r2SCAN with independent particles and HSE06's gap, where absorption reaches 1 per μm gives Al2O9V4 (space group P-3c1) an optical absorption edge taken at α = 1 μm⁻¹ of 2.34 eV.